Simulation summary

At the DFT-r2SCAN level, HfNbN in P4/nmm shows a D(EF) with spin-orbit interaction of 0.48 per eV per atom and a SOC-corrected cohesive energy of 6.95 eV atom⁻¹. At the r²SCAN with spin–orbit coupling level, B₂S₃ in R3̄c shows a valence-band spin-splitting energy of 0.00 meV, a k-linear spin-splitting coefficient of the valence band of 0.00 eV Å, a spin splitting of the conduction band of 0.00 meV and a linear spin-splitting coefficient of the conduction band of 0.00 eV Å. At the DFT-r2SCAN level, ZnBeSe₂ in P4̄m2 shows a B0 of 72 GPa. According to DFT-r2SCAN, Na2MgCrH6 in P4/mmm has an ε″ (interband, 3 eV) of 0.61 and an ε″ (interband, 5 eV) of 3.7. At the DFT-r2SCAN level, Cr₃NbS₈ in R3̄m shows a first-neighbor distance r(Cr–S) of 2.37 Å and a first-neighbor distance r(Nb–S) of 2.44 Å. According to DFT-r2SCAN, Zn₃O(SO₄)₂ in Cmcm has an n-type DOS effective mass of 0.45 mₑ, a NC (300 K) of 7.7e+18 cm⁻³, a ΔE to next CB of 1.81 eV, an effective hole mass of 2.5 mₑ, a density of states effective mass of holes of 2.6 mₑ and an effective DOS Nv (T = 300 K) of 1e+20 cm⁻³. At the DFT-r2SCAN level, the 99Ru Mössbauer spectrum of Zr5Ru in P4/mmm shows an isomer shift (IS) at the Ru site relative to Ru metal of -0.03 mm/s and a quadrupolar coupling constant at the Ru nucleus of -0.01 mm/s. At the DFT-r2SCAN level, MnFe₂Ir₅ in Pbam shows a magnitude of the Mn spin magnetic moment with spin-orbit coupling of 3.45 μB and a magnitude of the Fe spin magnetic moment with spin-orbit coupling of 3.14 μB. At the r²SCAN+U+rVV10 level, Fe₂PuI₈ in C2/m shows a mean atomic volume of 39.8 Å^3/atom. At the DFT-r2SCAN level, YScHf₂As₄ in P2/m shows an Y 4d projected DOS at the Fermi level (states/eV per Y atom) of 0.38, a Sc 3d projected DOS at the Fermi level (states/eV per Sc atom) of 0.56, a Hf 5d projected DOS at the Fermi level (states/eV per Hf atom) of 0.81, an As 4s projected DOS at the Fermi level (states/eV per As atom) of 0.007 and an As 4p projected DOS at the Fermi level (states/eV per As atom) of 0.11. According to r²SCAN+rVV10, Cs₃Y₂PuTe₆ in C2/m has an average Bader charge of Cs of 0.76 e, an average Bader charge of Y of 1.89 e, an average Bader charge of Pu of 1.63 e and an average Bader charge of Te of -1.28 e. At the DFT-r2SCAN level, NdNiAl in P-62m shows a Vzz(Al) of -1.03 ×10²¹ V/m², an EFG asymmetry parameter η at the Al site of 0.55, an absolute value of the nuclear quadrupole coupling constant of aluminum of 3.65 MHz and a highest Al NQR frequency of 1.04 MHz. According to DFT-r2SCAN, Ta₅Se₈ in C2/m has a Fermi-level density of states of 0.22 per eV per atom. According to r²SCAN+U, Tl₃Zn₂CrF₉ in C2/m has a net magnetic moment μ of 0.27 μ_B/atom. According to r²SCAN+U, CaCu₃MnRu₃O₁₂ in R3̄ has an O 2p orbital occupancy per atom of 5.0 and a normalized first moment of the occupied O 2p projected density of states about EF of -4.68 eV. According to DFT-r2SCAN, Pt₃B₂ in R3̄c has a Fermi-level density of states of 0.13 per eV per atom.